compound	space group	theory	result
Zr3C2	P-3m1	DFT (r2SCAN)	ρλ figure of merit along the worst transport axis 39.0 ×10⁻¹⁶ Ω m²
C₁₈H₁₈O₂S₂	P2₁/c, no. 14	r2SCAN+rVV10 shifted to the HSE06 gap	long-wavelength limit of the optical refractive index n_∞ 1.82; high-frequency dielectric constant 3.30; 589 nm refractive index 1.87; long-wavelength Δn 0.118; Δn(589 nm) 0.120; V_d 19
NbTlK₂Br₈	P1̄, no. 2	r2SCAN+rVV10	atomic volume 33.1 A^3/atom
Ga₇Mg₁₂Sr₂	P3̄, no. 147	DFT (r2SCAN)	E_form -0.23 eV per atom
WO₂F	Pc, no. 7	r2SCAN+U	average Bader charge of W 2.98 e; average Bader charge of O -1.11 e; average Bader charge of F -0.75 e
GdKRb₂I₆	C2, no. 5	r2SCAN+rVV10	N_v at 300 K 4.8e+19 per cm³; energy separation to the next valence band of the same spin 0.10 eV; separation of the valence-band edges of the two spin channels 0.07 eV
C₁₈H₁₅NO₆	P1̄, no. 2	r2SCAN+rVV10	E_form -0.09 eV per atom
MnMo₃B₄	Pmm2, no. 25	DFT (r2SCAN)	imaginary part of the dielectric constant due to interband transitions at 3 eV 15; imaginary part of the dielectric constant due to interband transitions at 5 eV 15